* amorphous SiO2 with 4.1 OH/nm², reaction [C4H12NSi]* + CoCp(CO)2 → [C4H12NSi]Co(C5H5)(CO)* + CO (CoCp(CO)2 = dicarbonyl(cyclopentadienyl)cobalt) at a full inhibitor layer of bis(dimethylamino)dimethylsilane (bound by SiMe2(NMe2)2 + H* → SiC4H12N* + C2H7N; 2.1 per nm²), less one molecule per cell,, A = 1.45 nm², P = 10 Pa: transition-state theory on ωB97M-V//r2SCAN+rVV10 (remark: not checked against measurements; its electronic state is in doubt; one patch of a glass that a learned potential made; the reference layer relaxed to a lower form; the slab has a lower form; with estimated vibrations) Arrhenius activation energy of the reaction from the adsorbed state (250 °C) 1.52 eV, log10 of the rate constant of the reaction from the adsorbed state in s⁻¹ (250 °C) -1.8, log10 of the reverse rate constant in s⁻¹ (250 °C) 10.0, log10 of the reaction probability per collision (250 °C) -13.2
* Cu2O(100) with 5.6 bridging OH per nm² (a model of copper's native oxide), carrying the product of MoCp2H2 → MoH(C5H5)2* + H*, reaction MoH(C5H5)2* + H2 → MoH2(C5H5)* + CpH, A = 1.43 nm², P = 10 Pa: transition-state theory on HSE06-D3(BJ)//r2SCAN+rVV10 (remark: not checked against measurements) Arrhenius activation energy of the reaction from the adsorbed state (250 °C) 2.05 eV, log10 of the rate constant of the reaction from the adsorbed state in s⁻¹ (250 °C) -9.6, log10 of the reverse rate constant in s⁻¹ (250 °C) 0.8, Arrhenius activation energy of desorption of the gaseous product (250 °C) 0.82 eV, log10 of the rate constant of desorption of the gaseous product in s⁻¹ (250 °C) 10.3, log10 of the reaction probability per collision (250 °C) -21.7
* bare ruthenium(0001), reaction RuO4 → RuO3* + O* at a full inhibitor layer of 3-hexyne (bound by hexyne → C6H9* + ½ H2; 3.2 per nm²), A = 1.57 nm², P = 10 Pa: transition-state theory on rev-vdW-DF2//r2SCAN+rVV10 (remark: not checked against measurements; from a constrained structure, not a true saddle; its electronic state is in doubt; the adsorbed precursor is ionized, so this holds only at about one per cell; the top may be a constrained point on the way into the layer; with estimated vibrations) Arrhenius activation energy of the reaction from the adsorbed state (250 °C) 0.28 eV
* bare tungsten(110), reaction C11H26NSi* + H2O → C11H27NSi + OH* at a full inhibitor layer of (dimethylamino)dimethyl(octyl)silane (bound by SiMe2(nOct)(NMe2) → SiC11H26N* + CH3*; 1.3 per nm²), A = 1.48 nm², P = 10 Pa: transition-state theory on rev-vdW-DF2//r2SCAN+rVV10 (remark: r2SCAN+rVV10 missed its lab check on layers' densities and losses; crowded by its periodic images; the products lie above the transition state; with estimated vibrations) Arrhenius activation energy of the reaction from the adsorbed state (250 °C) 0.43 eV, log10 of the rate constant of the reaction from the adsorbed state in s⁻¹ (250 °C) 9.0, log10 of the reaction probability per collision (250 °C) -10.3
* amorphous HfO2 with 6.7 OH/nm², reaction O-H* + InCp → O-In* + CpH (InCp = (cyclopentadienyl)indium) at a full inhibitor layer of (dimethylamino)trimethylsilane (bound by SiMe3(NMe2) + H* → SiC3H9* + C2H7N; 2.5 per nm²), A = 1.19 nm², P = 10 Pa: transition-state theory on rev-vdW-DF2//r2SCAN+rVV10 (remark: not checked against measurements; one patch of a glass that a learned potential made; with estimated vibrations) Arrhenius activation energy of the reaction from the adsorbed state (250 °C) 1.04 eV, log10 of the rate constant of the reaction from the adsorbed state in s⁻¹ (250 °C) 2.4, log10 of the reverse rate constant in s⁻¹ (250 °C) 5.2, log10 of the reaction probability per collision (250 °C) -9.6
* amorphous WO3 with 4.1 OH per nm² (a model of tungsten's native oxide), carrying the product of O-H* + Ru(C6H6)(chd) → O-Ru(C6H6)(chd·H)*, reaction Ru(C6H6)(chd·H)* + H2 → Ru(chd·H)(H2)* + C6H6 (with the co-reactant's H-H bond parted), A = 1.46 nm², P = 10 Pa: transition-state theory on optB88-vdW//r2SCAN+rVV10 (remark: not checked against measurements; a higher saddle may lie on the way; a lower path may exist; an unconfirmed saddle; one patch of a glass that a learned potential made; with estimated vibrations) Arrhenius activation energy of the reaction from the adsorbed state (250 °C) 0.33 eV, log10 of the rate constant of the reaction from the adsorbed state in s⁻¹ (250 °C) 8.3, log10 of the reaction probability per collision (250 °C) -3.5
* bare copper(111), reaction SiH(NMe2)3 → Si(NMe2)3* + H* (SiH(NMe2)3 = tris(dimethylamino)silane) at a full inhibitor layer of butanethiol (bound by BuSH → C4H9S* + ½ H2; 6.1 per nm²), less one molecule per cell,, A = 1.48 nm², P = 10 Pa: transition-state theory on rev-vdW-DF2//r2SCAN+rVV10 (remark: not checked against measurements; a surface atom is drawn up, over an unknown barrier; from a constrained structure, not a true saddle; with estimated vibrations) Arrhenius activation energy of the reaction from the adsorbed state (250 °C) 3.30 eV, log10 of the rate constant of the reaction from the adsorbed state in s⁻¹ (250 °C) -19.7, log10 of the reaction probability per collision (250 °C) -34.9
* pristine (100) surface of TiN, reaction Mo(CO)6 → Mo(CO)5* + CO* at a full inhibitor layer of pivalic acid (bound by tBuCOOH → C5H9O2* + ½ H2; 3.9 per nm²), less one molecule per cell,, A = 1.78 nm², P = 10 Pa: transition-state theory on r2SCAN+rVV10 (remark: not checked against measurements; its electronic state is in doubt; with estimated vibrations) Arrhenius activation energy of the reaction from the adsorbed state (250 °C) 2.56 eV, log10 of the prefactor of the reaction from the adsorbed state in s⁻¹ (250 °C) 10.6, log10 of the rate constant of the reaction from the adsorbed state in s⁻¹ (250 °C) -14.0, log10 of the reverse rate constant in s⁻¹ (250 °C) -5.3
* bare tetragonal W2N(001), of the β-Mo2N type, reaction MoO2Cl2 → MoO2Cl* + Cl* at a full inhibitor layer of (dimethylamino)trimethylsilane (bound by SiMe3(NMe2) → SiC5H14N* + ½ H2; 2.0 per nm²), 1.46 nm² cell, gas at 10 Pa: transition-state theory on rev-vdW-DF2//r2SCAN+rVV10 (remark: not checked against measurements; from a constrained structure, not a true saddle; its electronic state is in doubt; the slab has a lower form; with estimated vibrations) Arrhenius activation energy of the reaction from the adsorbed state (400 °C) 1.18 eV, log10 of the rate constant of the reaction from the adsorbed state in s⁻¹ (400 °C) 4.4, log10 of the reverse rate constant in s⁻¹ (400 °C) 5.3, log10 of the forward rate per site in s⁻¹, ignoring the reverse reaction (400 °C) 3.9
* bare Pt(111), reaction C6H9* + H2O → hexyne + OH* at a full inhibitor layer of 3-hexyne (bound by hexyne → C6H9* + ½ H2; 3.0 per nm²), 1.67 nm² cell, gas at 10 Pa: transition-state theory on r2SCAN+rVV10 (remark: this method missed its lab check on layers' densities and losses) Arrhenius activation energy of the reaction from the adsorbed state (250 °C) 1.59 eV, log10 of the prefactor of the reaction from the adsorbed state in s⁻¹ (250 °C) 10.1, log10 of the rate constant of the reaction from the adsorbed state in s⁻¹ (250 °C) -5.2, log10 of the reverse rate constant in s⁻¹ (250 °C) 3.9, Arrhenius activation energy of desorption of the gaseous product (250 °C) 2.08 eV, log10 of the prefactor of desorption of the gaseous product in s⁻¹ (250 °C) 20.8
* bare cobalt(0001), reaction MoCl5 → MoCl5* (between the inhibitors) at a full inhibitor layer of butanal (bound by butanal → C4H7O* + ½ H2; 6.1 per nm²), less one molecule per cell,, A = 1.47 nm², P = 10 Pa: transition-state theory on r2SCAN+rVV10 (remark: not checked against measurements; from a constrained structure, not a true saddle; the adsorbed precursor is ionized, so this holds only at about one per cell; the inhibitors move aside, over an unknown barrier; the reference layer relaxed to a lower form; the top may be a constrained point on the way into the layer; with estimated vibrations) Arrhenius activation energy of the reaction from the adsorbed state (400 °C) 0.49 eV, log10 of the prefactor of the reaction from the adsorbed state in s⁻¹ (400 °C) 12.5, log10 of the rate constant of the reaction from the adsorbed state in s⁻¹ (400 °C) 8.8, log10 of the forward rate per site in s⁻¹, ignoring the reverse reaction (400 °C) 4.0
* bare rhodium(111), reaction [C4H9S]* + Hf(NMe2)4 → NMe2* + [C4H9S]Hf(NMe2)3 (Hf(NMe2)4 = tetrakis(dimethylamido)hafnium) at a full inhibitor layer of butanethiol (bound by BuSH → C4H9S* + ½ H2; 7.0 per nm²), less one molecule per cell,, A = 0.99 nm², P = 10 Pa: transition-state theory on optB88-vdW//r2SCAN+rVV10 (remark: not checked against measurements; a surface atom is drawn up, over an unknown barrier; an inhibitor lifts off the surface, over an unknown barrier; from a constrained structure, not a true saddle; its electronic state is in doubt; r2SCAN+rVV10's magnetism here may be an artefact; the reference layer relaxed to a lower form; with estimated vibrations) Arrhenius activation energy of the reaction from the adsorbed state (250 °C) 3.40 eV, log10 of the rate constant of the reaction from the adsorbed state in s⁻¹ (250 °C) -24.3, log10 of the reaction probability per collision (250 °C) -35.9
* β-Si3N4(0001) with 6.0 OH and 6.0 NH per nm², carrying the product of O-H* + Mo(C6H6)2 → O-Mo(C6H6)(C6H6·H)*, reaction Mo(C6H6)(C6H6·H)* + H2 → Mo(C6H6·H)(H2)* + C6H6 (with the co-reactant's H-H bond parted), 1.50 nm² cell, gas at 10 Pa: transition-state theory on optB88-vdW//r2SCAN+rVV10 (remark: not checked against measurements; a lower path may exist; a structure isn't fully relaxed; its electronic state is in doubt; the saddle may be that of another motion; the slab has a lower form) Arrhenius activation energy of the reaction from the adsorbed state (250 °C) 0.88 eV, log10 of the rate constant of the reaction from the adsorbed state in s⁻¹ (250 °C) 3.7, log10 of the reverse rate constant in s⁻¹ (250 °C) 3.9, log10 of the reaction probability per collision (250 °C) -8.9
* clean C54-TiSi2(001), reaction C6H9* + H2O → hexyne + OH* at a full inhibitor layer of 3-hexyne (bound by hexyne → C6H9* + H*; 2.6 per nm²), A = 1.57 nm², P = 10 Pa: transition-state theory on r2SCAN+rVV10 (remark: this method missed its lab check on layers' densities and losses; the slab has a lower form; with estimated vibrations) Arrhenius activation energy of the reaction from the adsorbed state (250 °C) 0.20 eV, log10 of the prefactor of the reaction from the adsorbed state in s⁻¹ (250 °C) 11.8, log10 of the rate constant of the reaction from the adsorbed state in s⁻¹ (250 °C) 9.8, log10 of the reverse rate constant in s⁻¹ (250 °C) 6.7, Arrhenius activation energy of desorption of the gaseous product (250 °C) 1.63 eV, log10 of the prefactor of desorption of the gaseous product in s⁻¹ (250 °C) 19.4
* amorphous MoO3 with 4.1 OH/nm² (model of the native oxide on Mo), reaction O-H* + HfCl4 → O-HfCl3* + HCl at a full inhibitor layer of bis(dimethylamino)dimethylsilane (bound by SiMe2(NMe2)2 + H* → SiC4H12N* + C2H7N; 2.0 per nm²), less one molecule per cell,, A = 1.46 nm², P = 10 Pa: transition-state theory on optB88-vdW//r2SCAN+rVV10 (remark: not checked against measurements; an unconfirmed saddle; one patch of a glass that a learned potential made; with estimated vibrations) Arrhenius activation energy of the reaction from the adsorbed state (250 °C) 0.52 eV, log10 of the rate constant of the reaction from the adsorbed state in s⁻¹ (250 °C) 8.1, log10 of the reverse rate constant in s⁻¹ (250 °C) 12.0, log10 of the reaction probability per collision (250 °C) 0.0
* native-oxide model for ruthenium consisting of a disordered RuO2 layer on Ru(0001) with 3.8 OH per square nanometre, reaction C4H9S* + H2 → BuSH + H* at a full inhibitor layer of butanethiol (bound by BuSH + OH* → C4H9S* + H2O; 3.8 per nm²), A = 1.57 nm², P = 10 Pa: transition-state theory on rev-vdW-DF2//r2SCAN+rVV10 (remark: r2SCAN+rVV10 missed its lab check on layers' densities and losses; a structure isn't fully relaxed; its electronic state is in doubt; one patch of a glass that a learned potential made) Arrhenius activation energy of the reaction from the adsorbed state (250 °C) 1.05 eV, log10 of the rate constant of the reaction from the adsorbed state in s⁻¹ (250 °C) 3.2, log10 of the reaction probability per collision (250 °C) -13.5
* Si-OH/Ge-H-terminated Si0.5Ge0.5(100), every dimer having OH on its Si and H on its Ge, on alternate sides of the row, reaction O-H* + Hf(NMe2)4 → O-Hf(NMe2)3* + HNMe2 (Hf(NMe2)4 = tetrakis(dimethylamido)hafnium) at a full inhibitor layer of (dimethylamino)trimethylsilane (bound by SiMe3(NMe2) + H* → SiC3H9* + C2H7N; 3.3 per nm²), less one molecule per cell,, A = 1.22 nm², P = 10 Pa: transition-state theory on rev-vdW-DF2//r2SCAN+rVV10 (remark: not checked against measurements; from a constrained structure, not a true saddle; one random arrangement of the alloy; with estimated vibrations) Arrhenius activation energy of the reaction from the adsorbed state (250 °C) 0.26 eV, log10 of the rate constant of the reaction from the adsorbed state in s⁻¹ (250 °C) 6.2, log10 of the reverse rate constant in s⁻¹ (250 °C) 7.2, log10 of the reaction probability per collision (250 °C) -7.8
* amorphous Al2O3 with 7.2 OH/nm², reaction O-[C3H9Si]* + WF6 → O-WF5* + [C3H9Si]F at a full inhibitor layer of (dimethylamino)trimethylsilane (bound by SiMe3(NMe2) + H* → SiC3H9* + C2H7N; 2.7 per nm²), A = 1.11 nm², P = 10 Pa: transition-state theory on optB88-vdW//r2SCAN+rVV10 (remark: not checked against measurements; one patch of a glass that a learned potential made; the slab has a lower form; with estimated vibrations) Arrhenius activation energy of the reaction from the adsorbed state (400 °C) 1.10 eV, log10 of the rate constant of the reaction from the adsorbed state in s⁻¹ (400 °C) 2.2, log10 of the reverse rate constant in s⁻¹ (400 °C) -5.4, log10 of the reaction probability per collision (400 °C) -10.5
* hydroxylated monoclinic ZrO2(-111), with 4.5 bridging OH per nm², carrying the product of O-H* + MoCp2H2 → O-MoH2(C5H5)* + CpH, reaction MoH2(C5H5)* + H2 → MoH3* + CpH, A = 1.33 nm², P = 10 Pa: transition-state theory on ωB97M-V//r2SCAN+rVV10 (remark: not checked against measurements; the saddle covers only part of the step) Arrhenius activation energy of the reaction from the adsorbed state (250 °C) 0.79 eV, log10 of the rate constant of the reaction from the adsorbed state in s⁻¹ (250 °C) 2.8, log10 of the reverse rate constant in s⁻¹ (250 °C) 10.3, log10 of the reaction probability per collision (250 °C) -13.6
* O-MoOF3*-bearing amorphous Ta2O5 surface with 4.7 OH per nm², made by O-H* + MoOF4 → O-MoOF3* + HF, reaction MoOF3* + H2 → MoHOF2* + HF, A = 1.27 nm², P = 10 Pa: transition-state theory on ωB97M-V//r2SCAN+rVV10 (remark: not checked against measurements; an unconfirmed saddle; one patch of a glass that a learned potential made; the precursor's own reaction is doubtful; the slab has a lower form; with estimated vibrations) Arrhenius activation energy of the reaction from the adsorbed state (250 °C) 1.35 eV, log10 of the rate constant of the reaction from the adsorbed state in s⁻¹ (250 °C) -1.9, log10 of the reaction probability per collision (250 °C) -14.5
* GaN(0001), with OH on three in four of the top Ga atoms and H2O on the rest, reaction O-H* + Ru(EtCp)2 → O-Ru(EtCp)* + EtCpH (Ru(EtCp)2 = bis(ethylcyclopentadienyl)ruthenium), 1.05 nm² cell, gas at 10 Pa: transition-state theory on HSE06-D3(BJ)//r2SCAN+rVV10 (remark: r2SCAN+rVV10 missed its lab check on sticking probabilities; a lower path may exist; the polar slab has an unscreened field; the slab has a lower form) Arrhenius activation energy of the reaction from the adsorbed state (250 °C) 2.65 eV, log10 of the rate constant of the reaction from the adsorbed state in s⁻¹ (250 °C) -13.3, log10 of the reverse rate constant in s⁻¹ (250 °C) 4.4, log10 of the reaction probability per collision (250 °C) -23.8
* bare W-terminated WC(0001), reaction [C6H5N]H* + Hf(NMe2)4 → [C6H5N]Hf(NMe2)3* + HNMe2 (Hf(NMe2)4 = tetrakis(dimethylamido)hafnium) at a full inhibitor layer of aniline (bound by aniline → C6H6N* + ½ H2; 3.4 per nm²), A = 0.88 nm², P = 10 Pa: transition-state theory on r2SCAN+rVV10 (remark: not checked against measurements; crowded by its periodic images; the layer has a lower form; with estimated vibrations) Arrhenius activation energy of the reaction from the adsorbed state (250 °C) 0.32 eV, log10 of the prefactor of the reaction from the adsorbed state in s⁻¹ (250 °C) 8.3, log10 of the rate constant of the reaction from the adsorbed state in s⁻¹ (250 °C) 5.3
* bare molybdenum(110), reaction Ta(NtBu)(NMe2)3 → C10H26N4Ta* + H* (by C-H scission; Ta(NtBu)(NMe2)3 = (tert-butylimido)tris(dimethylamido)tantalum) at a full inhibitor layer of butanethiol (bound by BuSH → C4H9S* + ½ H2; 5.9 per nm²), A = 1.54 nm², P = 10 Pa: transition-state theory on rev-vdW-DF2//r2SCAN+rVV10 (remark: not checked against measurements; from a constrained structure, not a true saddle; the inhibitors move aside, over an unknown barrier; with estimated vibrations) Arrhenius activation energy of the reaction from the adsorbed state (250 °C) 6.60 eV, log10 of the rate constant of the reaction from the adsorbed state in s⁻¹ (250 °C) -53.9, log10 of the reaction probability per collision (250 °C) -69.5
* Si(100)-(2×1), with one H on each dimer atom, carrying the product of Ru(dmbd)(CO)3 → Ru(dmbd)(CO)2* + CO, reaction Ru(dmbd)(CO)2* + H2 → RuH(CO)2(dmbd·H)* (and then RuC8H12O2 leaves to the gas), A = 1.18 nm², P = 10 Pa: transition-state theory on HSE06-D3(BJ)//r2SCAN+rVV10 (remark: not checked against measurements; an approximate top, which may be no true saddle) Arrhenius activation energy of the reaction from the adsorbed state (250 °C) 1.46 eV, log10 of the rate constant of the reaction from the adsorbed state in s⁻¹ (250 °C) -1.3, log10 of the reverse rate constant in s⁻¹ (250 °C) 4.7, log10 of the reaction probability per collision (250 °C) -13.9